First-principles data

In5PdZr [P4/mmm] was studied in DFT-r2SCAN, where its hyperbolic spectral bandwidth Δ(ħω) equals 0.00 eV and its average interband dielectric loss factor ε″ over the 800–2500 nm band equals 31.
Within DFT-r2SCAN, Ag2LaBa [P4/mmm] is found to have a hyperbolic spectral bandwidth Δ(ħω) of 0.00 eV and an average interband dielectric loss factor ε″ over the 800–2500 nm band of 20.
Within DFT-r2SCAN, BaRh3P2 [C2/m] is found to have a hyperbolic spectral bandwidth Δ(ħω) of 0.00 eV and an average interband dielectric loss factor ε″ over the 800–2500 nm band of 32.
Au2CuLa3 [Cmmm] was studied in DFT-r2SCAN, where its hyperbolic spectral bandwidth Δ(ħω) equals 0.00 eV and its average interband dielectric loss factor ε″ over the 800–2500 nm band equals 23.
In6Au4K [P-6m2] was studied in DFT-r2SCAN, where its hyperbolic spectral bandwidth Δ(ħω) equals 0.00 eV and its average interband dielectric loss factor ε″ over the 800–2500 nm band equals 73.
Within DFT-r2SCAN, Ni2Hf6N [C2/m] is found to have a hyperbolic spectral bandwidth Δ(ħω) of 0.00 eV and an average interband dielectric loss factor ε″ over the 800–2500 nm band of 39.
AuNb3Ta4 [Pmmm] was studied in DFT-r2SCAN, where its hyperbolic spectral bandwidth Δ(ħω) equals 0.00 eV and its average interband dielectric loss factor ε″ over the 800–2500 nm band equals 61.
Ga3Zn4AuCa2 [P-4m2] was studied in DFT-r2SCAN, where its hyperbolic spectral bandwidth Δ(ħω) equals 0.00 eV and its average interband dielectric loss factor ε″ over the 800–2500 nm band equals 32.
Within DFT-r2SCAN, InIrY [P-62m] is found to have a hyperbolic spectral bandwidth Δ(ħω) of 0.00 eV and an average interband dielectric loss factor ε″ over the 800–2500 nm band of 44.
Within r²SCAN+U, Np2ClF6 [Immm] is found to have a hyperbolic spectral bandwidth Δ(ħω) of 0.51 eV and an average interband dielectric loss factor ε″ over the 800–2500 nm band of 0.10.
NiNSe [P21/c] was studied in r²SCAN+rVV10, where its hyperbolic spectral bandwidth Δ(ħω) equals 0.00 eV and its average interband dielectric loss factor ε″ over the 800–2500 nm band equals 20.
In2Au4Y3 [Amm2] was studied in DFT-r2SCAN, where its hyperbolic spectral bandwidth Δ(ħω) equals 0.00 eV and its average interband dielectric loss factor ε″ over the 800–2500 nm band equals 29.
PbAg2Cs3Br9 [P-3m1] was studied in r²SCAN+rVV10, where its hyperbolic spectral bandwidth Δ(ħω) equals 0.00 eV and its average interband dielectric loss factor ε″ over the 800–2500 nm band equals 5.1.
CuPd3 [Imm2] was studied in DFT-r2SCAN, where its hyperbolic spectral bandwidth Δ(ħω) equals 0.00 eV and its average interband dielectric loss factor ε″ over the 800–2500 nm band equals 42.
Within DFT-r2SCAN, AuPt3Ca4 [P4/mmm] is found to have a hyperbolic spectral bandwidth Δ(ħω) of 0.00 eV and an average interband dielectric loss factor ε″ over the 800–2500 nm band of 30.
Pt2Mg3Y4 [P2/m] was studied in DFT-r2SCAN, where its hyperbolic spectral bandwidth Δ(ħω) equals 0.00 eV and its average interband dielectric loss factor ε″ over the 800–2500 nm band equals 37.